Calculated properties

Hf$_2$TiNi$_2$ (Immm) by DFT-LDA => near-Fermi-level density of states (DOS, window half-width ≈ 0.2 eV) 1.063 states/eV per atom
FeGa2Al6 (P-62m), (10-10) surface, 18.2 Å film by DFT-LDA => near-Fermi-level density of states (DOS, window half-width ≈ 0.2 eV) 0.350 states/eV per atom, spin polarisation near the Fermi level 3.89 %, maximum spin magnetic moment on a single atom 0.470 Bohr magnetons
Y$_5$GeTe$_4$ (I4/m), (001) surface, 6.0 Å thick film by HSE06 hybrid DFT => near-Fermi-level density of states (DOS, window half-width ≈ 0.2 eV) 0.432 states/eV per atom
Co$_3$PdNi$_3$ (I4mm), (100) surface, 6.3 Å thick film by WC => near-Fermi-level density of states (DOS, window half-width ≈ 0.2 eV) 1.294 states/eV per atom, spin polarisation near the Fermi level -75.83 %, maximum spin magnetic moment on a single atom 1.958 Bohr magnetons
UHg$_2$ (P6/mmm), (11$\bar{2}$0) surface, 5.1 Å thick film by optB86b-vdW+SOC (remark: doubtful: differences from other cells or methods may come from unequal k-meshes, smearings or other settings) => near-Fermi-level density of states (DOS, window half-width ≈ 0.2 eV) 2.212 states/eV per atom, maximum spin magnetic moment on a single atom 2.788 Bohr magnetons, largest magnitude of the atomic orbital moment μ$_L$ 1.810 Bohr magnetons
Nb$_2$WS$_4$Se$_2$ (Cm) by r2SCAN+D3(BJ) => near-Fermi-level density of states (DOS, window half-width ≈ 0.2 eV) 0.617 states/eV per atom
MgPd6Zn5 (Cmmm), (010) surface, 18.4 Å film by r2SCAN meta-GGA => near-Fermi-level density of states (DOS, window half-width ≈ 0.2 eV) 0.309 states/eV per atom
V$_3$Mo$_2$Rh (P4/mmm), (101) surface, 5.7 Å thick film by r2SCAN meta-GGA => near-Fermi-level density of states (DOS, window half-width ≈ 0.2 eV) 1.184 states/eV per atom